Computed values

compound & symmetry & functional & result \\
\hline
Na3NpO4 & Fmmm & r2SCAN meta-GGA & shortest Np–O distance 1.97 Å; shortest Na–O distance 2.37 Å \\
KEuPS$_4$ & Pnma & r²SCAN+rVV10 & shortest P–S distance 2.03 Å; shortest Eu–S distance 2.94 Å; shortest K–S distance 3.32 Å \\
Pr2BiN & P4/nmm & r²SCAN+rVV10 & shortest Pr–N distance 2.30 Å; shortest Pr–Bi distance 3.37 Å \\
Suzuki phase Na$_6$CdCl$_8$ & - & r2SCAN meta-GGA & shortest Cd–Cl distance 2.65 Å; shortest Na–Cl distance 2.80 Å \\
ZnAlON & Pca2$_1$ & r2SCAN meta-GGA & shortest Al–O distance 1.82 Å; shortest Al–N distance 1.87 Å; shortest Zn–N distance 1.96 Å \\
trigonal KLiSO$_4$ & - & r2SCAN meta-GGA & shortest S–O distance 1.48 Å; shortest Li–O distance 1.90 Å; shortest K–O distance 2.84 Å \\
cubic Ca$_3$AsN & - & r2SCAN meta-GGA & shortest Ca–N distance 2.37 Å; shortest Ca–As distance 3.35 Å \\
Fe$_2$AsP$_3$ & Pm & r2SCAN meta-GGA & shortest Fe–P distance 2.21 Å; shortest As–P distance 2.32 Å \\
NaSr$_3$TaO$_6$ & R$\bar{3}$c & r2SCAN meta-GGA & shortest Ta–O distance 2.00 Å; shortest Na–O distance 2.39 Å; shortest Sr–O distance 2.52 Å \\
Sr$_6$ZrO$_8$ & Fm$\bar{3}$m & r2SCAN meta-GGA & shortest Zr–O distance 2.14 Å; shortest Sr–O distance 2.54 Å \\
Al$_2$S$_3$ & R$\bar{3}$c & r2SCAN meta-GGA & shortest Al–S distance 2.38 Å \\
α-quartz-type BAsO$_4$ & - & r2SCAN meta-GGA & shortest B–O distance 1.47 Å; shortest As–O distance 1.68 Å \\
Na$_6$PbO$_5$ & I4mm & r2SCAN meta-GGA & shortest Pb–O distance 2.11 Å; shortest Na–O distance 2.20 Å \\
BiCuSCl$_2$ & Cmcm & r2SCAN meta-GGA & shortest Cu–S distance 2.27 Å; shortest Bi–S distance 2.70 Å; shortest Bi–Cl distance 2.74 Å \\
RbAlF$_4$ & P4/mbm & r2SCAN meta-GGA & shortest Al–F distance 1.76 Å; shortest Rb–F distance 2.91 Å \\
RbMgCl$_3$ & P6$_3$/mmc & r²SCAN+rVV10 & shortest Mg–Cl distance 2.46 Å; shortest Rb–Cl distance 3.52 Å \\